First-principles data

crystal & theory & remark & ΔE$_r$ (each adsorbed species calculated separately) [eV] \\
\hline
CH$_2$CH* → CH$_2$* + CH* on Mo(321) & RPBE//rev-vdW-DF2 & not checked against measurements & -0.20 \\
Si(CH$_3$)$_2$(OH)* → Si(CH$_3$)$_2$* + OH* on Ru(0001) & RPBE//rev-vdW-DF2 & not checked against measurements & 0.43 \\